Simulation summary

formula  space group  functional  mean Bader effective charge Q_B of Pd [e]  mean Bader effective charge Q_B of Pt [e]  mean Bader effective charge Q_B of As [e]
PdPt14As  No. 38  r2SCAN meta-GGA  0.13  -0.04  0.47